First-principles data

| Compound | Space group | Method | Resistivity at 300 K of a square wire 8 nm wide in r2SCAN [μΩ cm] |
|---|---|---|---|
| Heusler Ru2TiAl | Fm-3m | r2SCAN | 33.9 |